First-principles data

YCoP (P63/mmc, No. 194) | r²SCAN | mean net atomic charge of Y from Bader analysis 1.73 e | mean net atomic charge of Co from Bader analysis -0.52 e | mean net atomic charge of P from Bader analysis -1.21 e